DFT results

1. zinc-blende silicon carbide, Zr-for-Si substitution, defect conc. 1E20/cm³, charge 0: PBEsol (partly with r2SCAN force constants) + T-matrix and Boltzmann transport (remark: the same calculation in r2SCAN missed its lab check; may not be converged in the phonon mesh; from a small supercell, whose images affect the defect strongly) LTC at 300 K with the defect modelled solely by its mass difference ΔM 219 W/(m K), LTC at 300 K with the defect modelled solely by changes in interatomic force constants 260 W/(m K)